* amorphous InGaZnO4 of low density (5.24 g/cm³), Ga atom (bonded to 4 O; 3.78 Å from the defect) at interstitial H (charge +1; as a hydroxyl; nearest metals Zn at 2.4 Å, Zn at 2.4 Å, In at 2.7 Å, In at 2.7 Å and In at 2.7 Å): LAK on r2SCAN geometries (remark: such values missed their lab check; a learned potential made the glass) ⁷¹Ga quadrupolar coupling constant C_Q 13.3 MHz